Calculated properties

Formula, Theory, Remark, Adatom hop rate per path along the easy diffusion direction at 25 °C [s⁻¹], Adatom hop rate per path along the easy diffusion direction at 100 °C [s⁻¹], Adatom hop rate per path along the easy diffusion direction at 250 °C [s⁻¹], Adatom hop rate per path along the easy diffusion direction at 400 °C [s⁻¹]
"isolated W_ad on Cu(111) (biaxial tension, ε = 3%)", transition-state theory on PBEsol with r²SCAN+rVV10's prefactor, "not checked against measurements; only a scale, as the barrier is under 3 kT", 5.4e+11, 6.7e+11, 8.4e+11, 9.5e+11
Ge adatom on Ru(0001), transition-state theory on RPBE with r²SCAN+rVV10's prefactor, the same calculation in r2SCAN+rVV10 missed its lab check on barriers, 1.2e+09, 5.8e+09, 3.5e+10, 9.4e+10
a single Cu adatom on one layer of pseudomorphic Ta on Mo(110), transition-state theory on RPBE with r²SCAN+rVV10's prefactor, not checked against measurements; the added element's arrangement is assumed, 8.8e+07, 6e+08, 5.3e+09, 1.8e+10
a single W adatom on Ir(100), transition-state theory on PBEsol with r²SCAN+rVV10's prefactor, the same calculation in r2SCAN+rVV10 missed its lab check on barriers, 6.3e-17, 3.5e-11, 0.00012, 0.52
lone Co adatom on TiN(111) with O filling all the sites that the next N layer would occupy, transition-state theory on RPBE with r²SCAN+rVV10's prefactor, the same calculation in r2SCAN+rVV10 missed its lab check on barriers; an idealized termination, 4.7e+06, 7.2e+07, 1.6e+09, 9e+09
"Pd/Pd(1 ML)/W(110) with the overlayer pseudomorphic, single adatom", transition-state theory on RPBE with r²SCAN+rVV10's prefactor, not checked against measurements; the added element's arrangement is assumed, 9.2e+07, 6.5e+08, 6.1e+09, 2.1e+10
N adatom on Co(0001), transition-state theory on RPBE, the same calculation in r2SCAN+rVV10 missed its lab check on barriers, 380000, 1.2e+07, 5.9e+08, 5.2e+09